Calculations on a Zr_Sc center (site 3 of 3) in Cu4Sc3Y (space group P4/mmm, no. 123) (1 in 12) with r²SCAN yield a substitution energy E_sub of 0.28 eV. With r2SCAN+rVV10, we obtain for a Si_Ge center in CuGeIrS4 (space group Imma, no. 74) (1 in 4) a substitution energy E_sub of -0.86 eV.